Compound, Space group, System, Method, Remark, Result
a-Al2O3 (7.2 OH/nm²), -, "C atom (bonded to 3 H and N; C-N 1.46 Å) of intact adsorbed Mo(NMe2)4, surface coverage 0.90 nm⁻²", PBEsol ΔSCF on r2SCAN+rVV10 geometries, "its lab check passed, but had no case like this; one small patch, and a learned potential made the glass; the surface is metastable, as it has a lower form; at best metastable, as a reacted form is lower", C 1s core-electron binding energy (CEBE) from the adsorbate-free substrate's vacuum level on a scale anchored to one measured line 290.02 eV
tetragonal PTO, P4mm, phosphorus atom occupying a titanium lattice site (PTi), HSE06, -, "d_min(P–O), q = +1 1.53 Å; magnitude of the P displacement from its lattice site for defect charge +1 0.49 Å; d_min(P–O), q = 0 1.53 Å; magnitude of the P displacement from its lattice site for defect charge 0 0.49 Å; d_min(P–O), q = -1 1.57 Å; magnitude of the P displacement from its lattice site for defect charge -1 0.44 Å"
gaseous FeCp, -, name: (cyclopentadienyl)iron, ωB97M-V without VV10//ωB97X-D3(BJ), not checked against measurements; a ground state's spin is unsure, mean static electronic polarisability 13.8 Å^3
N_i at the (011) twin boundary in MnP-type NiSi, -, Γ = 1/0.66 atoms/nm², PBEsol, not checked against measurements, "Rice-Wang change in cleavage work per impurity atom (negative when embrittling), impurity left in place on cleavage -1.66 eV"
"the intermediate in the aqueous cleavage of the Zn-O bond of Zn(OH)(H2O)2-OSn(OH)3 (a cluster model of an oxide of In, Ga, Zn or Sn, such as IGZO or ITO) by H3PO4", -, "3 further explicit waters, etchant at 1 mol/L, a path on which the metal first binds the new group; at this point: with the bond whole and a new group other than water on the metal", B3LYP-D4/C-PCM, -, internuclear distance of the scissile Zn–O bond to the leaving group 2.121 Å
anatase-phase TiO2, -, "-1% biaxially strained (112) film, C2/c structure, axes as in the parent anatase cell, taking a ≤ b", LDA, the same calculation in PBEsol on the r2SCAN+rVV10 structure missed its lab check, electronic contribution to the permittivity along a 6.91; high-frequency relative permittivity ε_∞ in the b direction 6.91; optical permittivity ε_∞ along c 6.27
a-InGaZnO (In:Ga:Zn = 1:1:4), -, "O atom (bonded to 1 In and 2 Zn; 2.59 Å from the defect) at interstitial H (charge -1; as H on metal; nearest metals Zn at 1.7 Å, Zn at 1.7 Å, In at 2.8 Å, Ga at 3.0 Å and Zn at 3.4 Å)", LAK on r2SCAN geometries, such values missed their lab check; a learned potential made the glass; usually not the lowest form at this charge, C_Q(¹⁷O) 3.61 MHz
the gas-phase dissociative ionization e⁻ + AlBrI → AlI⁺ + Br + 2 e⁻, -, -, B2GP-PLYP-D3(BJ)//ωB97X-D3(BJ), not checked against measurements, thermodynamic threshold energy at 0 K 11.04 eV
H-covered Si(001)-2×1, -, "reaction SiHCl(g) + H* → SiH2Cl* (insertion in a surface bond) at a surface Ge atom next to Ge, 2.36 nm² cell", r2SCAN+rVV10, not checked against measurements; a lower path may exist, activation energy from the adsorbed state 0.15 eV; transition-state energy relative to the separated reactants -0.80 eV; reverse barrier 1.88 eV
"H2O adsorbed on hydroxylated monoclinic HfO2(-111), with 2.3 terminal OH, 2.3 bridging OH and 2.3 H2O per nm²", -, molecularly adsorbed at 0.76 per nm², RPBE-D3//r2SCAN+rVV10, not checked against measurements, E_ad (negative values indicate attraction to the surface) -0.77 eV
a-SiO2 (4.1 OH/nm²), -, "reaction [C2H3O2]* + RuCp2 → C5H5* + [C2H3O2]Ru(C5H5) (RuCp2 = bis(cyclopentadienyl)ruthenium) at a full inhibitor layer of acetic acid (bound by AcOH + OH* → C2H3O2* + H2O; 3.4 per nm²), A = 1.45 nm² per cell", HSE06-D3(BJ)//r2SCAN+rVV10, not checked against measurements; one patch of a glass that a learned potential made; the slab has a lower form, adsorbed-product state energy with respect to the isolated reactants 1.43 eV
polar o-HfO2 with 6.25% of the cations replaced by Ti, -, "epitaxial constraint: polar phase (111), biaxial strain 0%, orientation of lowest energy for this phase, 1 SQS, Hf30Ti2O64", LDA, not checked against measurements, shortest pseudocubic lattice parameter 4.955 Å; intermediate edge length of the pseudocubic cell 4.979 Å; length of the longest pseudocubic cell edge 5.172 Å